First-principles data

Within harmonic transition-state theory on rev-vdW-DF2, the reaction Ru(C2H5)Cp(CO)2* → Ru(C2H5)(CO)2* + (Cp)* on Ru(10-15) precovered with 8.9 CO per nm² (A = 1.69 nm²) (remark: this method missed its lab check on clean surfaces' barriers; the barrier may be far too high, as the path may not begin at the reactant's lowest pose; any barrier to entering the layer is left out; DFT didn't follow the whole path; may be too fast, as any rise to the separated fragments isn't counted) is found to have a log10 of the reaction probability per collision from the gas (300 °C, if the layer doesn't block it) of 0.0.

The etch step ClF(g) → Cl (on the site's neighbour Si and a further Si) + F (on the site's own Si), with the surface's Si-Si parted, and Si-Cl formed (the first reaction of ClF near the Si-Si dimer bond of (*Si)2(*SiCl)SiCl) on (2×1) Si(100) with one chlorine atom chemisorbed on each atom of the surface dimers (in-plane cell area of 1.18 nm²) was studied in r²SCAN+rVV10 (remark: a state is metallic, and so sensitive to the k-mesh), where its F-Cl distance at the transition state (a bond that the reaction breaks) equals 1.94 Å and its lower bound on the transition state's imaginary frequency equals 264 cm-1.